Calculated properties

Task: estimate the r²SCAN0 result for Cs<sub>4</sub>Al<sub>2</sub>O<sub>4</sub>(O<sub>2</sub>) (space group C2).
Answer: optical dielectric constant 2.67, lowest optical phonon frequency at Γ 28 cm⁻¹ and top of the phonon spectrum at Γ with the LO–TO correction applied 963 cm⁻¹

Task: estimate the r²SCAN result for LiGe<sub>3</sub>N<sub>4</sub> (space group Pbca).
Answer: optical dielectric constant 5.13

Task: estimate the r²SCANh result for CdTiO3 (space group Pmc21).
Answer: optical dielectric constant 5.71, lowest optical phonon frequency at Γ 39 cm⁻¹ and top of the phonon spectrum at Γ with the LO–TO correction applied 803 cm⁻¹

Task: estimate the r²SCAN result for ScTaO<sub>4</sub> (space group I4<sub>1</sub>/a).
Answer: optical dielectric constant 4.93, lowest optical phonon frequency at Γ 77 cm⁻¹, top of the phonon spectrum at Γ with the LO–TO correction applied 807 cm⁻¹ and mean polar phonon frequency 96 cm⁻¹

Q: What does HSE06, on the structure from r²SCAN+U give for GdFeO3 (space group Pnma)?
A: The optical dielectric constant is 5.12.

Task: estimate the PBEsol+U result for HfVF<sub>6</sub> (space group Fm-3m).
Answer: optical dielectric constant 2.34, min. optical phonon freq. 25 cm⁻¹, top of the phonon spectrum at Γ with the LO–TO correction applied 650 cm⁻¹, highest principal index of refraction 1.53 and largest principal value of Z*(Hf) 4.79 e

Task: estimate the HSE06 result for Pb<sub>2</sub>Bi<sub>2</sub>Ti<sub>4</sub>O<sub>13</sub> (space group Imm2).
Answer: optical dielectric constant 6.30, lowest optical phonon frequency at Γ -31 cm⁻¹ and top of the phonon spectrum at Γ with the LO–TO correction applied 857 cm⁻¹

Q: What does r²SCAN give for Sc6Si10O29 (space group C2)?
A: The optical dielectric constant is 3.13, the lowest optical phonon frequency at Γ is 46 cm⁻¹ and the top of the phonon spectrum at Γ with the LO–TO correction applied is 1221 cm⁻¹.

Q: What does HSEsol give for Rb<sub>2</sub>Sn<sub>4</sub>TeBr<sub>8</sub> (space group I4/m)?
A: The optical dielectric constant is 4.49, the lowest optical phonon frequency at Γ is 16 cm⁻¹ and the top of the phonon spectrum at Γ with the LO–TO correction applied is 185 cm⁻¹.

Task: estimate the r²SCAN result for TiSi<sub>2</sub>O<sub>6</sub> (space group C2).
Answer: optical dielectric constant 2.77, lowest optical phonon frequency at Γ 88 cm⁻¹ and top of the phonon spectrum at Γ with the LO–TO correction applied 1180 cm⁻¹

Q: What does r²SCAN give for Al7O3(PO4)5 (space group P1)?
A: The optical dielectric constant is 2.14, the lowest optical phonon frequency at Γ is 33 cm⁻¹ and the top of the phonon spectrum at Γ with the LO–TO correction applied is 1288 cm⁻¹.

Task: estimate the r²SCAN result for Na3Sm5Rh5Ta3O24 (space group P21/m).
Answer: optical dielectric constant 6.94, min. optical phonon freq. 42 cm⁻¹, top of the phonon spectrum at Γ with the LO–TO correction applied 926 cm⁻¹, largest principal value of Z*(Ta) 11.41 e and highest principal index of refraction 2.65

Task: estimate the r²SCAN result for AlNb<sub>3</sub>O<sub>6</sub> (space group P6<sub>3</sub>22).
Answer: optical dielectric constant 8.87, lowest optical phonon frequency at Γ 93 cm⁻¹ and top of the phonon spectrum at Γ with the LO–TO correction applied 749 cm⁻¹

Task: estimate the r²SCAN result for PbHfF<sub>6</sub> (space group Cmme).
Answer: optical dielectric constant 2.84, min. optical phonon freq. -33 cm⁻¹, top of the phonon spectrum at Γ with the LO–TO correction applied 571 cm⁻¹, highest principal index of refraction 1.69 and largest principal value of Z*(Hf) 5.19 e

Q: What does r²SCAN give for BiB<sub>2</sub>S<sub>4</sub> (space group P4/nnc)?
A: The optical dielectric constant is 7.14, the lowest optical phonon frequency at Γ is 48 cm⁻¹, the top of the phonon spectrum at Γ with the LO–TO correction applied is 799 cm⁻¹, the wavenumber of the lowest infrared-active vibration is 88 cm⁻¹ and the Δn(0) is 1.05.

Task: estimate the r²SCAN result for Rb4RuF6 (space group R-3c).
Answer: optical dielectric constant 2.31, lowest optical phonon frequency at Γ 40 cm⁻¹ and top of the phonon spectrum at Γ with the LO–TO correction applied 419 cm⁻¹

Q: What does r²SCAN give for LaGeTaO<sub>6</sub> (space group P312)?
A: The optical dielectric constant is 4.05, the lowest optical phonon frequency at Γ is 93 cm⁻¹, the top of the phonon spectrum at Γ with the LO–TO correction applied is 762 cm⁻¹, the wavenumber of the lowest infrared-active vibration is 93 cm⁻¹ and the Δn(0) is 0.12.

Task: estimate the HSE06, on the structure from r²SCAN+U result for FeAl<sub>2</sub>V<sub>3</sub>O<sub>12</sub> (space group C2/m).
Answer: optical dielectric constant 4.73

Task: estimate the r²SCANh result for KNbO<sub>2</sub>F<sub>2</sub> (space group Pbcm).
Answer: optical dielectric constant 3.03, lowest optical phonon frequency at Γ 26 cm⁻¹ and top of the phonon spectrum at Γ with the LO–TO correction applied 916 cm⁻¹

Q: What does r²SCANh give for Li<sub>2</sub>Sr<sub>4</sub>(O<sub>2</sub>)<sub>5</sub> (space group C2/m)?
A: The optical dielectric constant is 2.90, the lowest optical phonon frequency at Γ is -153 cm⁻¹ and the top of the phonon spectrum at Γ with the LO–TO correction applied is 962 cm⁻¹.

Q: What does HSE06, on the structure from r²SCAN+U give for CuMgTiO<sub>4</sub> (space group Imma)?
A: The optical dielectric constant is 4.18.

Q: What does HSE06 give for NaNbO<sub>2</sub> (space group P6<sub>3</sub>/mmc)?
A: The optical dielectric constant is 7.59, the lowest optical phonon frequency at Γ is 76 cm⁻¹ and the top of the phonon spectrum at Γ with the LO–TO correction applied is 721 cm⁻¹.

Task: estimate the r²SCAN result for HfZrO<sub>4</sub> (space group P2/c).
Answer: optical dielectric constant 4.54, min. optical phonon freq. 112 cm⁻¹ and top of the phonon spectrum at Γ with the LO–TO correction applied 777 cm⁻¹

Q: What does r²SCANh give for HgAsP (space group Pna2<sub>1</sub>)?
A: The optical dielectric constant is 11.67, the lowest optical phonon frequency at Γ is 36 cm⁻¹ and the top of the phonon spectrum at Γ with the LO–TO correction applied is 382 cm⁻¹.